Simulation summary

Calculations on In on Ga's site next to Mg on Ga's site in wurtzite GaN in P63mc (charge 0, spin 1/2, about C1 symmetry, nucleus: In with 4 N at 2.07 to 2.13 Å, part of the defect, 4.6 Å from the atom with the most spin) with HSE06 (remark: may not be the lowest state of this charge; the cell is far too small for this state; sensitive to the k-mesh; the isotropic part lacks core polarization) yield a principal ¹¹⁵In hyperfine value (smallest in size) of -61.0 MHz, a principal ¹¹⁵In hyperfine value (middle in size) of -69.9 MHz and a principal ¹¹⁵In hyperfine value (largest in size) of -70.5 MHz.
Calculations on the In_Hf–Nb_Hf complex in m-HfO2 (charge -1, spin 1/2, about C1 symmetry, nucleus: In with 7 O at 2.12 to 2.39 Å, part of the defect, 3.84 Å from the atom with the most spin) with HSE06 (remark: the isotropic part lacks core polarization) yield a principal ¹¹⁵In hyperfine value (smallest in size) of 86.7 MHz, a principal ¹¹⁵In hyperfine value (middle in size) of 86.9 MHz and a principal ¹¹⁵In hyperfine value (largest in size) of 92.4 MHz.
Calculations on In_P in cubic InP in F-43m, No. 216 (charge +3, spin 1/2, about Cs symmetry, nucleus: In with 3 In at 2.87 to 3.06 Å and 2 P at 3.00 to 3.30 Å, part of the defect and with the most spin) with HSE06 (remark: this charge is never the stable one; the isotropic part lacks core polarization) yield a principal ¹¹⁵In hyperfine value (smallest in size) of -162 MHz, a principal ¹¹⁵In hyperfine value (middle in size) of -582 MHz and a principal ¹¹⁵In hyperfine value (largest in size) of -612 MHz.